Within HSE06, hexagonal Nb-Cu compound NbCu₂ in P6/mmm is found to have a formation energy of 0.03 eV per atom. Within PET-MAD-S 1.6 (machine-learned potential), ZrSc5AlAs2 in Amm2 is found to have a formation energy of -0.80 eV per atom.